Sc substituting for Ta in M'-YTaO4 (P2/c) (1 in 4) was studied in r2SCAN, where its a-axis lattice constant equals 5.183 Å, its lattice parameter b equals 5.456 Å, its c-axis length equals 5.284 Å, its average nearest-neighbor distance at the 6-coordinate dopant site equals 2.105 Å and its volumetric strain based on volume per atom equals 0.894 %.